Calculations on a Ga atom (neighbours O at 1.85, 1.86, 1.86 and 1.86 Å; nearest metal In at 2.97 Å; 3.5 Å from the defect) at an O vacancy holding one H (charge 0; as H on metal; the missing O was bonded to 1 In, 1 Ga and 1 Zn; nearest metals In at 2.1 Å, Zn at 2.1 Å, Ga at 3.0 Å, Ga at 3.5 Å and Zn at 3.7 Å) in low-density non-crystalline InGaZnO<sub>4</sub> (mass density 4.75 g/cm³) with r2SCAN meta-GGA (remark: a learned potential made the glass; this form is never the stable one in HSE06) yield an atomic s spin population ρ<sub>s</sub> in the PAW sphere of 0.003 electrons, a p-orbital spin population in the atom's PAW sphere of -0.001 electrons and a n<sub>d</sub>↑ − n<sub>d</sub>↓ in the atom's PAW sphere of 0.002 electrons.